Calculated properties

Ag2CuSn in P3m1 / GGA-PBEsol / density of states N(E) averaged over approximately E_F ± 0.2 eV 0.346 states/eV per atom